Computed values

Calculations on an α-phase In₂Se₃ monolayer (at -4% biaxial strain, in a form with sixfold metals and the middle anion centred (AbCaB), on the polar form's lattice) with DFT-r2SCAN (remark: not checked against measurements) yield an energy relative to the polar form of -4.88 meV per 5-atom cell.

Calculations on an α-In₂Se₃-type In₂S₃ monolayer (at -1% biaxial strain, in a form that is polar, but stacked as AbBaC, on the polar form's lattice) with DFT (LDA) (remark: not checked against measurements) yield an energy relative to the polar form of 9.01 meV per 5-atom cell.

Calculations on an α-In₂Se₃-type Ga₂Se₃ monolayer (at -4% biaxial strain, in a form with sixfold metals and the middle anion moved along a lattice vector, on the polar form's lattice) with r²SCAN+rVV10 (remark: not checked against measurements) yield an energy relative to the polar form of 102.61 meV per 5-atom cell.